DFT results

When Ba<sub>4</sub>CuN<sub>3</sub> in #12 is calculated with r²SCAN, the ρ<sub>calc</sub> is 5.30 g/cm^3, the formation energy ΔE<sub>cp</sub> relative to the most competing phases is 76 meV per atom, the cohesive energy is 3.80 eV atom⁻¹ and the DOS(E<sub>F</sub>) is 0.33 per eV per atom. When the (112) face of AlMn<sub>4</sub>Ti<sub>3</sub> in #123 is calculated with r²SCAN, the surface energy is 1.8 J m⁻². We ran r2SCAN+rVV10 on Ga2TeF4 in Pmma and found that its formation energy per atom is -2.2 eV atom⁻¹. We ran r2SCAN+DMFT at 600 K, paramagnetic on MgNbO<sub>3</sub> in #161 (double counting: following, bands: r2scan, kelvin: 600) and found that its paramagnetic DMFT band gap is 0.0 eV. We ran r2SCAN+rVV10 on AlAs<sub>3</sub>Mn<sub>3</sub> in #20 and found that its calculated energy gap is 0.6 eV. When Na<sub>3</sub>VO<sub>4</sub>·3H<sub>2</sub>O in #146 is calculated with HSE, the calculated energy gap is 5.7 eV. We ran r²SCAN on HfN<sub>4</sub>Ti<sub>2</sub> in #15 and found that its formation energy per atom is -1.7 eV atom⁻¹. We ran r²SCAN on Th2BeSi in Amm2 and found that its shear modulus of elasticity is 47 GPa and its Young's modulus E is 116 GPa. We ran r²SCAN on O<sub>4</sub>PdSc<sub>2</sub> in #130 and found that its ρ<sub>calc</sub> is 5.33 g/cm^3, its formation energy ΔE<sub>cp</sub> relative to the most competing phases is 105 meV per atom and its cohesive energy is 6.18 eV atom⁻¹. We ran r²SCAN on B<sub>2</sub>Co<sub>3</sub> in #2 and found that its largest atomic magnetic moment is 1.46 μB, its magnetisation μ<sub>0M</sub> is 0.79 T and its magnitude of the spin polarization at the Fermi level is 34 %. We ran r²SCAN on ZrTi2C in Cmcm and found that its formation energy per atom is -0.5 eV atom⁻¹. When Ga<sub>2</sub>GeO<sub>5</sub> in #58 is calculated with r²SCAN, the shear modulus of elasticity is 63 GPa and the Young's modulus E is 163 GPa.